Computed values

LiCu$_2$TaSe$_4$ (lithium copper tantalum selenide) [P$\bar{4}$2m, tetragonal] was studied in r²SCAN, where its bulk modulus equals 23 GPa.
Within r²SCAN, the Pt-Sn compound Pt$_8$Sn [I4/mmm, tetragonal] is found to have an energy of formation of -0.17 eV per atom.
Within r²SCAN, Gd$_3$Ga$_5$O$_{12}$ (gadolinium gallium oxide) [Ia$\bar{3}$d, cubic] (remark: the magnetic order is undecided) is found to have a largest atomic moment of 6.88 μB, a magnetisation of 0.00 T and a lead of parallel spins over the best other order of -1 meV per magnetic atom.
BaMgO$_2$ (barium magnesium oxide) [P3$_1$21, trigonal] was studied in HSE06, where its computed least direct gap equals 4.82 eV and its computed band gap with spin-orbit coupling equals 4.71 eV.
ZnMn4S8 [R-3m] was studied in r²SCAN, where its shear modulus equals 30 GPa and its Young's modulus equals 76 GPa.
Within r²SCAN+rVV10, the Mn-Ga compound MnGa$_2$ [P4/mmm, tetragonal] is found to have a volume of 16.1 Å³ per atom.
Within HSE06, SrYF$_5$ (strontium yttrium fluoride) [C2/c, monoclinic] is found to have a computed least direct gap of 9.49 eV and a computed band gap with spin-orbit coupling of 9.48 eV.
Sc$_3$Ge$_4$ (scandium germanide) [Cmcm, orthorhombic] was studied in r²SCAN, where its energy of formation equals -0.74 eV per atom.
TlDyS$_2$ (thallium dysprosium sulfide) [R$\bar{3}$m, rhombohedral] was studied in r²SCAN+rVV10, where its volume equals 25.6 Å³ per atom.
Ga$_7$Ru(BF$_4$)$_8$ [P1, triclinic] was studied in r²SCAN, where its volume equals 14.6 Å³ per atom.
Within r²SCAN, the Ba-Pt-Sn compound BaPtSn [P2$_1$3, cubic] is found to have a bulk modulus of 57 GPa.
Within r²SCAN, Ge2Nb2O7 [P21] is found to have an energy of formation of -2.21 eV per atom.